Computed values

The point defect Pb_Al (site 3 of 3) in rhombohedral ordered In₀.₅Al₁.₅O₃ in R3 (1 in 12) was studied in PBE+D3(BJ), where its total magnetic moment per cell equals 0.926 Bohr magnetons and its maximum local spin moment equals 0.435 Bohr magnetons.